The initial uptake of Mo(C6H6)2 after the inhibitor acetic acid (100 Pa; a full layer wherever it stays) on bare W(110) versus amorphous Si3N4 with 4.3 NH2 and 4.3 NH per nm² (precursor at 10 Pa) was studied in transition-state theory on rev-vdW-DF2//r2SCAN+rVV10 (no better than guessing on published processes) (remark: this method missed its lab check on sticking probabilities; first steps on ideal surfaces, not a film's selectivity; one patch of a glass that a learned potential made; the limits are for a further step that takes 1 s or no time; the slab has a lower form; this approach missed its lab check on selectivity; uptake on Si3N4 is rough; uptake on W(110) is rough), where its lower bound on log10(r_uptake on W(110) / r_uptake on Si3N4) at 150 °C equals -22.1 and its maximum log10 ratio of uptake rates, W(110) over Si3N4, at 150 °C (upper bound) equals -12.2.